First-principles data

aqueous conversion of [Bi(H2PO4)(OH)(H2O)4]⁺ (pentagonal pyramidal, singlet, ligand bound by 1 phosphoryl O, protonated at phosphoryl O ×2) to [Bi(H2PO4)(OH)(H2O)6]⁺ (dodecahedral, singlet, ligand bound by 1 phosphoryl O, protonated at phosphoryl O ×2), balanced by liquid water; ligand, in any protonation state: phosphate by ωB97M-V/SMD//B3LYP-D4 with 12 explicit outer waters and a learned potential's vibrations (remark: not checked against measurements; unsure by about 10 kJ/mol) -> standard-state Gibbs free energy change (25 °C) 13.0 kJ mol⁻¹
aqueous conversion of [Zn(C3H4N2)(H2O)5]²⁺ (octahedral, singlet, ligand bound by 1 ring N, protonated at ring N) to [Zn(C3H4N2)(H2O)4]²⁺ (trigonal bipyramidal, singlet, ligand bound by 1 ring N, protonated at ring N), balanced by liquid water; ligand, in any protonation state: pyrazole by ωB97M-V/SMD//B3LYP-D4 with no outer waters (remark: not checked against measurements) -> standard-state Gibbs free energy change (25 °C) 10.9 kJ mol⁻¹
aqueous conversion of [Pb(C6H5O7)(H2O)2]⁻ (roughly square pyramidal, singlet, ligand bound by 1 alcohol OH and 2 carboxyl O, protonated at coordinated alcohol O) to [Pb(C6H5O7)]⁻ (trigonal pyramidal, singlet, ligand bound by 1 alcohol OH and 2 carboxyl O, protonated at coordinated alcohol O), balanced by liquid water; ligand, in any protonation state: citrate by ωB97M-V/SMD//B3LYP-D4 with no outer waters (remark: not checked against measurements) -> standard-state Gibbs free energy change (25 °C) -5.7 kJ mol⁻¹
aqueous conversion of [YCl(OH)(H2O)6]⁺ (dodecahedral, singlet) to [YCl(OH)(H2O)5]⁺ (pentagonal bipyramidal, singlet), reaction balanced with liquid water by r2SCAN-D4/SMD//B3LYP-D4 with no outer waters (remark: not checked against measurements) -> standard-state Gibbs free energy change (25 °C) 6.4 kJ mol⁻¹
aqueous conversion of [Zn(C6H4O2)(OH)(H2O)]⁻ (distorted tetrahedral, singlet, ligand bound by 2 phenolic O) to [Zn(C6H4O2)(OH)(H2O)2]⁻ (trigonal bipyramidal, singlet, ligand bound by 2 phenolic O), balanced by liquid water; ligand, in any protonation state: catecholate by r2SCAN-D4/SMD//B3LYP-D4 with no outer waters (remark: not checked against measurements) -> standard-state Gibbs free energy change (25 °C) 8.8 kJ mol⁻¹
aqueous conversion of [CoCl3(OH)(H2O)2]⁻ (octahedral, singlet) to [CoCl3(OH)(H2O)]⁻ (trigonal bipyramidal, quintet), reaction balanced with liquid water by r2SCAN-D4/SMD//B3LYP-D4 with no outer waters (remark: not checked against measurements; a closed shell was kept, though an open one is lower) -> standard-state Gibbs free energy change (25 °C) -35.1 kJ mol⁻¹
aqueous conversion of [Ca(OH)2(H2O)6] (distorted dodecahedral, singlet) to [Ca(OH)2(H2O)5] (capped trigonal prismatic, singlet), reaction balanced with liquid water by LC-ωPBE-D3(BJ)/SMD//B3LYP-D4 with no outer waters (remark: not checked against measurements) -> standard-state Gibbs free energy change (25 °C) -3.0 kJ mol⁻¹
aqueous conversion of [Ru(C6H12NO4)(H2O)2]²⁺ (octahedral, doublet, ligand bound by 2 alcohol OH, 1 amine N and 1 carboxyl O, protonated at coordinated alcohol O ×2) to [Ru(C6H12NO4)(H2O)3]²⁺ (octahedral, doublet, ligand bound by 1 alcohol OH, 1 amine N and 1 carboxyl O, protonated at alcohol O and coordinated alcohol O), balanced by liquid water; ligand, in any protonation state: bicinate by PBE0-D3(BJ)/SMD//B3LYP-D4 with no outer waters (remark: not checked against measurements) -> standard-state Gibbs free energy change (25 °C) -2.0 kJ mol⁻¹
aqueous conversion of [Ge(C6H6O7)(OH)2(H2O)] (trigonal bipyramidal, singlet, ligand bound by 1 alcohol O and 1 carboxyl O, protonated at carboxyl O ×2) to [Ge(C6H6O7)(OH)2] (tetrahedral, singlet, ligand bound by 1 alcohol O and 1 carboxyl O, protonated at carboxyl O ×2), balanced by liquid water; ligand, in any protonation state: citrate by LC-ωPBE-D3(BJ)/SMD//B3LYP-D4 with no outer waters (remark: not checked against measurements) -> standard-state Gibbs free energy change (25 °C) -2.8 kJ mol⁻¹
aqueous conversion of [Bi(SO4)(H2O)6]⁺ (capped trigonal prismatic, singlet, ligand bound by 1 sulfuryl O) to [Bi(SO4)(H2O)7]⁺ (dodecahedral, singlet, ligand bound by 1 sulfuryl O), balanced by liquid water; ligand, in any protonation state: sulfate by r2SCAN-D4/SMD//B3LYP-D4 with no outer waters (remark: not checked against measurements) -> standard-state Gibbs free energy change (25 °C) -0.1 kJ mol⁻¹
aqueous conversion of [Ru(HO2)(OH)4(H2O)]⁻ (octahedral, triplet, ligand bound by 1 O, protonated at O) to [Ru(O2)(OH)3(H2O)]⁻ (trigonal bipyramidal, singlet, ligand bound by 1 O), balanced by liquid water; ligand, in any protonation state: peroxide by PBE0-D3(BJ)/SMD//B3LYP-D4 with no outer waters (remark: not checked against measurements) -> standard-state Gibbs free energy change (25 °C) 13.0 kJ mol⁻¹
aqueous conversion of [Cu(C2H4NO2)2(H2O)] (square pyramidal, doublet, ligand bound by 2 amine N and 2 carboxyl O) to [Cu(C2H4NO2)2(H2O)2] (octahedral, doublet, ligand bound by 2 amine N and 2 carboxyl O), balanced by liquid water; ligand, in any protonation state: glycinate by ωB97M-V/SMD//B3LYP-D4 with 12 explicit outer waters and a learned potential's vibrations (remark: not checked against measurements; unsure by about 10 kJ/mol) -> standard-state Gibbs free energy change (25 °C) 3.0 kJ mol⁻¹